{"formula": "scission of surface-bound SiF(CH3)2 into surface-bound SiFCH3 and CH3 on Ru(0001)", "xc": "harmonic transition-state theory on r2SCAN+rVV10//rev-vdW-DF2", "remark": "the same calculation in rev-vdW-DF2 missed its lab check on barriers", "log10 of the forward rate constant in s⁻¹ (200 °C)": 10.2, "log10 of the forward rate constant in s⁻¹ (300 °C)": 10.6, "log10 of the forward rate constant in s⁻¹ (400 °C)": 10.9, "log10 of the backward rate constant in s⁻¹ (300 °C, per site at unit coverages)": 5.8}
{"formula": "elementary step SiHF* + * → SiH* + F* on Mo(111)", "xc": "harmonic transition-state theory on rev-vdW-DF2", "remark": "this method missed its lab check on barriers", "log10 of the forward rate constant in s⁻¹ (200 °C)": 10.9, "log10 of the forward rate constant in s⁻¹ (300 °C)": 11.3, "log10 of the forward rate constant in s⁻¹ (400 °C)": 11.5, "log10 of the backward rate constant in s⁻¹ (300 °C, per site at unit coverages)": 7.7}